Calculated properties

compound & system & functional & remark & nuclear quadrupole interaction constant C_Q(¹¹⁵In) [MHz] & electric field gradient asymmetry parameter \\
\hline
a-InGaZnO$_{4}$ obtained at a quenching rate of 270 K ps⁻¹ & In atom (bonded to 6 O; 3.32 Å from the defect) at an O vacancy (charge +2; the missing O was bonded to 1 In and 2 Zn; nearest metals Zn at 1.9 Å, Zn at 2.3 Å, In at 2.4 Å, Zn at 3.3 Å and In at 3.3 Å) & DFT (r2SCAN) & such values missed their lab check, which had only other elements; a learned potential made the glass & 163 & 0.76 \\